Computed values

amorphous ZrO2, reaction Zr-O + H2S → Zr-SH + H-O of one molecule with one Zr-O bond, at one 1.96 Å bond picked for a low product, with the attacked Zr bonded to 6 O, and the leaving O to 2 Zr at an angle of 146° to the bond, before the molecule comes | r2SCAN+rVV10 (remark: a learned potential made the glass) | net atomic charge on the attacked Zr (Bader) 2.64 e | leaving O Bader charge -1.28 e